Computed values

According to r2SCAN, Cu-terminated θ-CuAl2(001) with a flat, clean surface (primitive surface mesh) (remark: not checked against measurements) has a fraction of electrons reflected into another band of 0.11.